Calculated properties

formula, space group, system, theory, remark, result, lab value
CuGaSTe, "R3m, No. 160", +2% uniaxial strain along [0001], PBEsol+D3(BJ), -, lowest optical phonon at the zone centre (negative if imaginary) 53.01 cm⁻¹, -
GeSi3, "P-6m2, No. 187", -0.75% biaxial strain in the (11-20) plane, GFN1-xTB (tight binding), -, lowest optical phonon at the zone centre (negative if imaginary) 60.69 cm⁻¹, -
C4TaZr5, "P3m1, No. 156", -, PET-OMat-S (machine-learned potential), -, lowest optical phonon at the zone centre (negative if imaginary) -38.54 cm⁻¹, -
fluorite-type H2Lu, -, -3% biaxial strain in the (001) plane, r2SCAN, doubtful, lowest optical phonon at the zone centre (negative if imaginary) 990.0 cm⁻¹, -
MgO2Zn, "P4/mmm, No. 123", -3% uniaxial strain along [110], PBEsol, -, lowest optical phonon at the zone centre (negative if imaginary) 166.8 cm⁻¹; mean electronic relative permittivity 4.238, -
Al2CdCu, "P-3m1, No. 164", -, PBEsol, -, lowest optical phonon at the zone centre (negative if imaginary) 84.37 cm⁻¹, -
CO2Sn2, -, nanosheet, MACE-MPA-0+D3(BJ) (machine-learned potential), -, lowest optical phonon at the zone centre (negative if imaginary) 94.60 cm⁻¹, -
FeMn2Ni9, "P4/mmm, No. 123", -, MEAM (force field), -, lowest optical phonon at the zone centre (negative if imaginary) 101.0 cm⁻¹, -
alpha-Ti, "P6_3/mmc, No. 194", -, revPBE, -, lowest optical phonon at the zone centre (negative if imaginary) 135.2 cm⁻¹, -
C2NbTa, "P4/mmm, No. 123", -0.75% uniaxial strain along [110], PET-OMat-S (machine-learned potential), -, lowest optical phonon at the zone centre (negative if imaginary) 164.8 cm⁻¹, -
AlGa2S6Sc, "R3, No. 146", -, PET-MAD-S 1.6 (machine-learned potential), -, lowest optical phonon at the zone centre (negative if imaginary) 89.21 cm⁻¹, -
O4SiTi, "Cmmm, No. 65", -, PBE, doubtful, lowest optical phonon at the zone centre (negative if imaginary) 25.84 cm⁻¹; mean electronic relative permittivity 5.748; long-wavelength refractive index (mean over directions) 2.397, -
SnTe2, -, sheet, PBE, -, lowest optical phonon at the zone centre (negative if imaginary) 68.71 cm⁻¹, -
orthorhombic BaBr2, Pnma, -, r2SCAN, -, lowest optical phonon at the zone centre (negative if imaginary) 29.36 cm⁻¹; mean electronic relative permittivity 3.418; long-wavelength refractive index (mean over directions) 1.849, refractive index = 1.75 (single value)
2H-WSe2, P63/mmc, +2% uniaxial strain along [11-20], LDA, -, lowest optical phonon at the zone centre (negative if imaginary) 28.34 cm⁻¹, -
AsGa3NSb, "P3m1, No. 156", -, PET-MAD-S 1.6 (machine-learned potential), -, lowest optical phonon at the zone centre (negative if imaginary) 33.64 cm⁻¹, -
rutile-type O2Si, -, -, PBE, -, lowest optical phonon at the zone centre (negative if imaginary) 223.0 cm⁻¹; mean electronic relative permittivity 3.469; long-wavelength refractive index (mean over directions) 1.862; birefringence (extraordinary less ordinary index) 0.048, "refractive index = 1.8 (stishovite, at 589 nm, mineral, anisotropic), size of the birefringence = 0.027 (stishovite, at 589 nm); O2Si (amorphous): electronic permittivity = 2.25"
Al6AsP5, "Cm, No. 8", -, MACE-MPA-0 (machine-learned potential), -, lowest optical phonon at the zone centre (negative if imaginary) 71.11 cm⁻¹, -
CdNSbSi, "P3m1, No. 156", -, r2SCAN, -, lowest optical phonon at the zone centre (negative if imaginary) 69.80 cm⁻¹, -
Ga3InSSe3, "P3m1, No. 156", -, r²SCAN+rVV10, -, lowest optical phonon at the zone centre (negative if imaginary) 19.34 cm⁻¹, -
ClHg2I, "I4mm, No. 107", +1% uniaxial strain along [110], rev-vdW-DF2, -, lowest optical phonon at the zone centre (negative if imaginary) 31.05 cm⁻¹, -
MoSSe, -, "nanosheet, +1% biaxial strain in its plane", PBEsol, -, lowest optical phonon at the zone centre (negative if imaginary) 205.7 cm⁻¹, -
Ge2Si, "I-4m2, No. 119", +2% biaxial strain in the (001) plane, PBEsol, -, lowest optical phonon at the zone centre (negative if imaginary) 80.34 cm⁻¹, -
O2V, -, nanosheet, LDA, doubtful, lowest optical phonon at the zone centre (negative if imaginary) -131.6 cm⁻¹, -